Computed values

We ran r2SCAN+D3(BJ)-ATM on ScAlPAs [R3m] (+1% equibiaxial strain in (11-20)) and found that its calculated band gap is 1.1 eV.
We ran PET-OMAD-S (machine-learned potential) on W3Nb [Cmcm] and found that its bulk modulus is 257 GPa.
When Ba2HfSe4 [I4/mmm] (+0.5% equibiaxial strain in (001)) is calculated with PBEsol, the energy relative to the unstrained cell is 0.436 meV/atom and the mean in-plane stress, positive in tension is 0.585 GPa.
When RbKF2 [Fm-3m] is calculated with LDA, the lowest optical phonon at the zone centre (negative if imaginary) is 141.5 cm⁻¹.
We ran r2SCAN-L on D022 VAl3 and found that its volume is 14 Å³/atom.
We ran PBEsol on SrLiZn [P4/nmm] and found that its volume is 26 Å³/atom.
We ran TM on RbBrF6 [R-3m] (+3% equibiaxial strain in (10-10)) and found that its mean in-plane stress, positive in tension is 1.272 GPa.
We ran HSE06+BSE on Ba2CdWO6 [I4/m] (at a pressure of 6 GPa) (remark: doubtful: the reference from which the result counts may be unsound) and found that its binding energy of the lowest direct exciton is 0.955 eV.
We ran PET-OMAD-S (machine-learned potential) on RbAgSc2S4 [P-6m2] and found that its volume is 21 Å³/atom.
We ran DD-RSH-CAM on Na2ZrO3 [C2/c] and found that its calculated band gap is 7.4 eV.
We ran HLE17 on VMnAl2 [F-43m] (remark: doubtful: the gap is so narrow that the bands may be inverted) and found that its hole mass (harmonic mean over directions) is 0.587 m_e.
When ScZn3 [P6_3/mmc] is calculated with r2SCAN, the resistivity from phonons at 300 K (in the basal plane) is 24.23 μΩ cm, the resistivity from phonons at 300 K (along c) is 18.66 μΩ cm, the electron-phonon coupling constant λ is 0.394 and the electrons' mean free path at 300 K is 6.544 nm.
When Sc4SbTe4 [C2/m] (-2% axial strain in the [001] direction) is calculated with PET-MAD-S 1.6 (machine-learned potential), the lowest optical phonon at the zone centre (negative if imaginary) is 63.20 cm⁻¹.
When Li2ZnSiSe4 [I-4] (lattice fixed to that of Li2CdSiSe4) is calculated with HSE06 (remark: without LO-TO splitting), the highest zone-center phonon is 408 cm-1.
When KTl2InF4 [Pm] is calculated with HISS+SOC (remark: doubtful: it includes the strain energy of another functional's geometry), the energy of mixing from KTl3F4 and KIn3F4 in the Pm structure is -12.89 meV/atom.
We ran r2SCAN on SrIr2O6 [P-31m] (remark: doubtful; without LO-TO splitting) and found that its highest zone-center phonon is 676 cm-1.
When Sr2MnSnO6 [I4/m] (-2.4% equibiaxial strain in (001)) is calculated with r2SCAN, the magnetic moment is 0.3 μB/atom.
We ran optB86b-vdW on Rh3Ir [Pm-3m] (remark: without LO-TO splitting) and found that its highest zone-center phonon is 227 cm-1.
When GaBiS4 [Cmmm] is calculated with PBEsol+D3(BJ), the volume is 22 Å³/atom.
We ran PBEsol on Sr6Ag3AlSn2 [C2] (+1% axial strain in the [001] direction) (remark: without LO-TO splitting) and found that its highest zone-center phonon is 222 cm-1.
We ran rVV10 on monoclinic SiAs (at a pressure of 3 GPa) and found that its volume is 22 Å³/atom.
When Zr4Al [I4/m] is calculated with optB88-vdW, the density of states within about 0.2 eV of the Fermi level is 1.276 states/eV per atom.
When V7Cr [I4/mmm] (biaxially strained by +3% in the (001) plane, cell otherwise fixed) is calculated with HSE06, the lowest optical phonon at the zone centre (negative if imaginary) is 18.05 cm⁻¹.
When RbLiCdS2 [I-4m2] is calculated with PET-MAD-S 1.6+D3(BJ) (machine-learned potential), the shear modulus (Hill average) is 15.67 GPa, the Young's modulus (Hill average) is 39.75 GPa, the elastic constant C11 is 67.08 GPa, the elastic constant C12 is 9.32 GPa, the elastic constant C13 is 15.05 GPa and the elastic constant C33 is 46.51 GPa.
When PbZn3TeS3 [Pm] is calculated with PBEsol, the shear modulus (Hill average) is 17.29 GPa, the Young's modulus (Hill average) is 46.68 GPa, the highest zone-centre vibration of the computed cell is 316.4 cm⁻¹, the Poisson's ratio (Hill average) is 0.350, the longitudinal speed of sound in a polycrystal is 3.692 km/s and the transverse speed of sound in a polycrystal is 1.773 km/s.
We ran PBEsol+SOC on Heusler ScPd2Sn [Fm-3m] (+3% uniaxial strain along [001], other dimensions held) and found that its density of states within about 0.2 eV of the Fermi level is 0.504 states/eV per atom and its mean Fermi velocity is 4.806 10⁵ m/s.
We ran PBEsol+D3(BJ) on AcScTeO6 [P312] (+1% axial strain in the [0001] direction) and found that its lowest optical phonon at the zone centre (negative if imaginary) is 87.33 cm⁻¹.
When Y6BiO12 [R-3] (-0.8% axial strain in the [0001] direction) is calculated with r2SCAN+SOC, the volume is 14 Å³/atom.
We ran LDA on Ca2BiNbO6 [R-3] (remark: doubtful: it includes the strain energy of another functional's geometry) and found that its formation energy is -2.8 eV/atom.
When KNaLiAs [R3m] is calculated with PBEsol, the lattice constant a is 4.691 Å, the lattice constant c is 17.39 Å, the density is 2.163 g/cm³ and the mean distance to the nearest neighbour is 2.901 Å.
We ran HSE12 on TiNbZn2 [P4/mmm] (+1% axial strain in the [100] direction) and found that its lowest optical phonon at the zone centre (negative if imaginary) is 162.8 cm⁻¹.
We ran r2SCAN on ZrAuCu4 [F-43m] (-0.8% equibiaxial strain in (111)) and found that its volume is 14 Å³/atom.